Within PBE+D3, the (110) surface of rocksalt lithium chloride (film thickness 16.1 Å) is found to have a CBM depth below vacuum of 1.15 eV.

Within PBEsol, the (10$\bar{1}$0) surface of ordered CsCl$_{0.5}$Br$_{0.5}$ (R$\bar{3}$m) (film thickness 8.9 Å) is found to have a CBM depth below vacuum of 1.90 eV.

The (100) surface of ordered Sc$_{0.75}$In$_{0.25}$N (I4/mmm) (film thickness 6.8 Å) was studied in AM05, where its CBM depth below vacuum equals 2.45 eV.

The (110) surface of In$_2$Sc$_2$YN$_5$ (C2/m) (film thickness 9.4 Å) was studied in rev-vdW-DF2, where its CBM depth below vacuum equals 3.69 eV.

A 2D sheet of Bi$_4$Sb$_2$S$_9$ was studied in LAK, where its CBM depth below vacuum equals 4.87 eV.

A 2D sheet of ordered MoSe$_{0.25}$S$_{1.25}$Te$_{0.5}$ was studied in LDA (remark: doubtful), where its CBM depth below vacuum equals 4.12 eV.

The (11$\bar{2}$0) surface of NbLiS$_3$ (R3c) (film thickness 6.3 Å) was studied in PBE, where its CBM depth below vacuum equals 4.96 eV.

Within LDA, a 2D sheet of ZrSSe (P$\bar{3}$m1) (1L) (remark: doubtful) is found to have a CBM depth below vacuum of 5.37 eV.

The (110) surface of lead metastannate (Cmcm) (film thickness 9.3 Å) was studied in r2SCAN, where its CBM depth below vacuum equals 3.46 eV.

The (11$\bar{2}$0) surface of ordered Ga$_{0.5}$In$_{0.5}$As$_{0.5}$Sb$_{0.5}$ (P3m1) (film thickness 4.4 Å) was studied in PBE, where its CBM depth below vacuum equals 3.64 eV.

Within HSE06@PBE, a 2D sheet of cadmium(II) chloride (R$\bar{3}$m) (number of layers: 3) is found to have a CBM depth below vacuum of 3.99 eV.

Within HSE06, the (100) surface of ordered Hf$_{0.5}$Zr$_{0.5}$Se$_2$ (I$\bar{4}$m2) (film thickness 7.9 Å) (remark: doubtful: the cell's symmetry or starting geometry may have kept it from a lower structure) is found to have a CBM depth below vacuum of 4.79 eV.